Computed values

Q: What does mBEEF give for BaOsFeO₆ (P3̄1m)?
A: The total magnetic moment per atom is 0.3 Bohr magnetons per atom.

Task: estimate the DFT-PBEsol result for Pt₂PdFe₉ (P4/mmm) (-0.5% axial strain in the [001] direction).
Answer: total magnetic moment per atom 2.1 Bohr magnetons per atom

Task: estimate the DFT (LDA) result for Ru2Co11NiZn2 (I4/mmm) (+2% biaxial strain in the (001) plane).
Answer: total magnetic moment per atom 0.6 Bohr magnetons per atom

Task: estimate the vdW-DF2 result for WMo₂VSe₈ (P3m1).
Answer: total magnetic moment per atom 0.1 Bohr magnetons per atom

Q: What does PBE0-1/3 give for BaLaNiSbO₆ (Cm) (under 2 GPa)?
A: The total magnetic moment per atom is 0.2 Bohr magnetons per atom.

Q: What does DFT-PBEsol give for Mn2PbAl (P4/mmm) (on the lattice of Mn2GaAl)?
A: The total magnetic moment per atom is 0.6 Bohr magnetons per atom.

Q: What does DFT-PBEsol give for TaFe6Ga (P4/mmm) (+3% uniaxial strain along [001], other dimensions held)?
A: The total magnetic moment per atom is 1.4 Bohr magnetons per atom.

Task: estimate the PBEsol+SOC result for α-O (under 1.5 GPa).
Answer: total magnetic moment per atom 1.0 Bohr magnetons per atom

Q: What does HSE12s give for MnIrCoPb (F4̄3m)?
A: The total magnetic moment per atom is 1.5 Bohr magnetons per atom.

Q: What does DFT-HSE06 give for NaLi₂CrF₆ (R3̄)?
A: The total magnetic moment per atom is 0.3 Bohr magnetons per atom.

Task: estimate the DFT-PBEsol result for VAu₆Cu (P4/mmm).
Answer: total magnetic moment per atom 0.0 Bohr magnetons per atom

Task: estimate the DFT-PBEsol result for D03 Mn₃Si (-0.5% axial strain in the [111] direction) (remark: doubtful).
Answer: total magnetic moment per atom 0.3 Bohr magnetons per atom

Task: estimate the DFT-PBEsol result for MnNi10 (C2/m) (+3.6% uniaxial strain along [010], other dimensions held).
Answer: total magnetic moment per atom 0.8 Bohr magnetons per atom

Task: estimate the DFT-PBEsol result for FeZn₂ (I4/mmm) (↑↑↓).
Answer: total magnetic moment per atom 0.3 Bohr magnetons per atom

Task: estimate the DFT (LDA) result for HfVS₃Te (P3m1).
Answer: total magnetic moment per atom 0.2 Bohr magnetons per atom

Task: estimate the DFT-PBEsol result for Ag₂CoSiTe₄ (I4̄2m) (ε_biax = +2.4% in the (001) plane).
Answer: total magnetic moment per atom 0.2 Bohr magnetons per atom

Q: What does DFT-r2SCAN give for Mn₆S₄SeTe (Cm) (remark: not the ground state)?
A: The total magnetic moment per atom is 2.5 Bohr magnetons per atom.

Task: estimate the DFT-r2SCAN result for MnSn₆ (Cmcm).
Answer: total magnetic moment per atom 0.5 Bohr magnetons per atom

Q: What does rev-vdW-DF2 give for TiMoS₂Te₂ (P6̄m2) (ε_biax = +2.25% in the (0001) plane)?
A: The total magnetic moment per atom is 0.0 Bohr magnetons per atom.

Q: What does DFT-r2SCAN give for MnFe₃Ni₁₂ (P4/mmm)?
A: The total magnetic moment per atom is 1.3 Bohr magnetons per atom.

Task: estimate the LDA+U result for U₃ReO₁₂ (Im3̄m) (+2.25% biaxial strain in (110), no Poisson relaxation).
Answer: total magnetic moment per atom 0.1 Bohr magnetons per atom

Task: estimate the DFT-r2SCAN result for Fe3Pt2Pd5 (P4/mmm).
Answer: total magnetic moment per atom 1.2 Bohr magnetons per atom

Q: What does HSE03 give for C₂CuN₂Se₂ (C2/m) (under 1 GPa) (remark: doubtful)?
A: The total magnetic moment per atom is 0.1 Bohr magnetons per atom.

Task: estimate the DFT-r2SCAN result for rutile VO2 (P42/mnm) (spins up-up-down-down).
Answer: total magnetic moment per atom 0.0 Bohr magnetons per atom

Q: What does PBEsol+SOC give for SnV₂S₅Te (P3m1)?
A: The total magnetic moment per atom is 0.2 Bohr magnetons per atom.

Task: estimate the mBEEF result for VAg3 (I4/mmm) (remark: not the ground state).
Answer: total magnetic moment per atom 0.7 Bohr magnetons per atom

Task: estimate the DFT-r2SCAN result for Ni3Ag2PtCu9 (Cm).
Answer: total magnetic moment per atom 0.1 Bohr magnetons per atom

Q: What does DFT-PBEsol give for CoPt3Fe12 (P4/mmm)?
A: The total magnetic moment per atom is 2.2 Bohr magnetons per atom.

Q: What does DFT-PBEsol give for MnAs2O6 (P-31m) (spins up-up-down)?
A: The total magnetic moment per atom is 0.2 Bohr magnetons per atom.

Task: estimate the DFT-r2SCAN result for Li₃NiO₂ (P4₂/mnm).
Answer: total magnetic moment per atom 0.2 Bohr magnetons per atom

Task: estimate the vdW-DF result for V₂Se₃ (P3̄1c).
Answer: total magnetic moment per atom 0.8 Bohr magnetons per atom

Task: estimate the DFT-PBEsol result for Ru₆CoNi₃ (P4mm) (ε_biax = -3.6% in the (001) plane).
Answer: total magnetic moment per atom 0.1 Bohr magnetons per atom